First-principles data

ωB97X-D3(BJ) predicts that gaseous Cl2⁻ (doublet, anion of: chlorine) has a ZPVE of 0.016 eV and a harmonic vibrational frequency of 254 cm⁻¹.
ωB97X-D3(BJ) gives gaseous MoCl2Br⁻ (quintet, anion of: bromodichloromolybdenum) a ZPVE of 0.066 eV.